First-principles data

| Formula | Space group | System | Functional | Result |
|---|---|---|---|---|
| Fe2PtNi | Pmmm | +2.4% uniaxial strain along [010], other dimensions held | PBEsol | density of states within about 0.2 eV of the Fermi level 0.647 states/eV per atom; mean Fermi velocity 4.102 10⁵ m/s; spin polarisation near the Fermi level -42.85 %; largest spin moment on one atom 2.708 μB; energy relative to the unstrained cell 6.465 meV/atom; uniaxial stress, positive in tension 7.131 GPa |
| Cu3PSb | P-6m2 | at 10 GPa | revPBE+D3(BJ) | density of states within about 0.2 eV of the Fermi level 0.631 states/eV per atom |